Calculations on Mg3ZnCd2S3Se3 in P31m with PBEsol+D3(BJ) (remark: doubtful: it includes the strain energy of another functional's geometry) yield an excess enthalpy over a mechanical mixture of P3m1 MgCdSSe and P3m1 MgZnSSe of -4.821 meV atom⁻¹.